DFT results

With HISS+SOC, we obtain for ordered Na0.5Li0.5SnF3 (R3) (remark: doubtful) a Debye temperature derived from elastic moduli of 162.8 K.